At the GGA-PBEsol level, a neutral Sb-site vacancy (V_Sb) (site 2 of 2) in a sheet of GeSb₂STe₃ (28-atom simulation cell) shows a vertical height h between the lowest and highest atoms of 10.41 Å, an average outward displacement of the defect's nearest neighbors of -0.061 Å and a largest atomic shift in the host crystal of 0.245 Å.
At the WC level, the (001) facet of AgAsO₂ (C2, no. 5) (film thickness 6.3 Å) shows an electron affinity of 2.92 eV.
According to r2SCANh, the (11-20) surface of Ti2Pt2GeSi (R3m) (8.3 Å film) (remark: doubtful: the step to a band edge, which was taken from another method's bands, may not hold here) has an IP of 4.47 eV.
At the vdW-DF-cx level, the (110) facet of Nb₄CrN₅ (I4/mmm, no. 139) (film thickness 8.6 Å) (remark: not the ground state; doubtful: it includes the strain energy of another functional's geometry) shows a γ_surf of 1.57 J/m².
At the GGA-PBE level, the (110) facet of ZrSnS₄ (Imma, no. 74) (film thickness 5.1 Å) shows a γ_surf of 0.33 J/m².
According to WC, the (110) facet of rock-salt AlAs (Fm-3m, no. 225) (film thickness 13.0 Å) (remark: doubtful: it includes the strain energy of another functional's geometry) has a γ_surf of 0.84 J/m².
At the GGA-PBEsol level, InGaAsSb (Pm, no. 6) shows a unit-cell edge length a of 7.473 Å, a b-axis lattice constant of 4.316 Å, a lattice constant c of 10.57 Å, a theoretical density of 5.570 g/cc, a mean distance to the closest neighbouring atom of 2.558 Å and a ∠(a, c) of the conventional cell of 90.01 deg.
According to GGA-PBEsol, Li₂ScBiS₄ (C2/m, no. 12) has a calculated minimum direct energy gap of 1.758 eV.
At the GGA-PBE level, a slab model of the (10-10) surface of CdTe (around 12 angstroms thick, outermost tellurium swapped out for sulfur) shows an IP of 5.45 eV.
At the r2SCAN meta-GGA level, the (010) facet of InGaAl₂Sb₄ (Cm, no. 8) (film thickness 8.8 Å) shows an IP of 4.93 eV.
According to GGA-PBEsol, the (001) facet of α-cristobalite SiO₂ (film thickness 7.0 Å) has a mean distance to the closest neighbouring atom of 1.585 Å, a film thickness (nucleus to nucleus) of 6.109 Å and a separation of the closest pair of atoms of 1.524 Å.
According to GGA-PBEsol, In₂AlGaO₆ (R3, no. 146) has an electron effective mass of 0.21 m0.
At the PBE+D3(BJ) level, In₃Ga₃Se₄Te₂ (Cm, no. 8) shows a harmonic average of the effective mass of holes over crystal directions of 0.134 m0.
At the GGA-PBE level, fcc Ru shows a near-Fermi-level density of states (DOS, window half-width ≈ 0.2 eV) of 1.062 states/eV per atom and a Fermi-surface average of vF of 6.913 10⁵ m/s.
At the DFT-LDA level, a slab model of the (111) surface of HfIr₃ (around 9 angstroms thick, outermost hafnium swapped out for zirconium) shows a calculated bandgap energy of 0.00 eV.
At the SevenNet-l3i5+D3(BJ) (machine-learned potential) level, the (11-20) surface of ZnGeN2 (R3m) (4.8 Å film) shows a γ_surf of 1.62 J/m².